Task: estimate the r2SCAN result for Hf4Ir7Ge6 [Im-3m].
Answer: magnetic moment per atom 0.0 μB per atom

Task: estimate the r2SCAN result for Co4Fe3Cr [R-3m].
Answer: magnetic moment per atom 2.2 μB per atom

Task: estimate the r2SCAN result for HfPbO4 [P2_12_12].
Answer: magnetic moment per atom 0.0 μB per atom

Q: What does r2SCAN give for Sr2CuSF3 [P4/nmm]?
A: The magnetic moment per atom is 0.0 μB per atom.

Task: estimate the r2SCAN+rVV10 result for RbTaW6S14 [P-6].
Answer: magnetic moment per atom 0.0 μB per atom

Q: What does r2SCAN give for Ni4ScLa3 [Pm]?
A: The magnetic moment per atom is 0.0 μB per atom.

Q: What does r2SCAN+rVV10 give for silver tetrachlorogallate [P2_1/c]?
A: The magnetic moment per atom is 0.0 μB per atom.

Task: estimate the r2SCAN+rVV10 result for PtSr4BO3N [P4/nmm].
Answer: magnetic moment per atom 0.0 μB per atom

Q: What does r2SCAN+rVV10 give for PtNd3Cl3 [I4_132] (remark: 4f moments left out)?
A: The magnetic moment per atom is 0.0 μB per atom.

Task: estimate the r2SCAN+U result for OsNi19O20 [P-1].
Answer: magnetic moment per atom 0.0 μB per atom

Q: What does r2SCAN give for KAlO2 [Pna21]?
A: The magnetic moment per atom is 0.0 μB per atom.

Q: What does PBEsol give for Ba3O14 [Cmmm] (remark: the magnetic order is undecided)?
A: The magnetic moment per atom is 0.0 μB per atom.

Q: What does r2SCAN give for Ga4AuAgLi2O8 [P2/m]?
A: The magnetic moment per atom is 0.0 μB per atom.

Q: What does r2SCAN give for Zr2HfScN4 [R-3m]?
A: The magnetic moment per atom is 0.0 μB per atom.

Task: estimate the r2SCAN+U result for Sc2MnO4 [Fd-3m].
Answer: magnetic moment per atom 0.0 μB per atom

Q: What does r2SCAN+rVV10 give for δ-tantalum nitride?
A: The magnetic moment per atom is 0.0 μB per atom.

Q: What does r2SCAN+rVV10 give for MgCuAgSiTe4 [I-4]?
A: The magnetic moment per atom is 0.0 μB per atom.

Task: estimate the PBEsol result for Mg2MnTiN4 [P2/m].
Answer: magnetic moment per atom 0.0 μB per atom

Task: estimate the r2SCAN result for TcNb15C16 [I4mm].
Answer: magnetic moment per atom 0.0 μB per atom

Q: What does r2SCAN give for MnSi2 [Cmce]?
A: The magnetic moment per atom is 0.0 μB per atom.

Task: estimate the r2SCAN result for PbCu2Ir2Ni3 [P4/nmm] (remark: the magnetic order is undecided).
Answer: magnetic moment per atom 0.0 μB per atom

Q: What does r2SCAN give for RhMnGe [Pnma]?
A: The magnetic moment per atom is 1.3 μB per atom.

Q: What does r2SCAN+rVV10 give for β-KrF2 [P42/mnm]?
A: The magnetic moment per atom is 0.0 μB per atom.

Q: What does r2SCAN+rVV10 give for ZrLu2CaTe6 [Fdd2]?
A: The magnetic moment per atom is 0.0 μB per atom.